Computed values

trigonal NbBa2Na3P4 in #164 by HSE06 => ΔEf -0.79 eV per atom
orthorhombic MgScB4 in #51 by r²SCAN => ΔEf -0.55 eV per atom
InMoO3 in R-3 by r²SCAN+U => ΔEf -1.91 eV per atom
Mo2C in Pn-3m by r²SCAN => ΔEf 1.03 eV per atom; vs measured: Mo2C (hexagonal, P63/mmc): formation enthalpy = -0.159 eV/atom
monoclinic GaCo4Fe in #12 by r²SCAN => ΔEf -0.11 eV per atom
hexagonal FeMnB6 in #187 by r²SCAN => ΔEf -0.11 eV per atom
tetragonal Mo3Nb2Ge3 in #87 by r²SCAN => ΔEf -0.31 eV per atom
Ti4N3 in R-3m by r²SCAN => ΔEf -1.75 eV per atom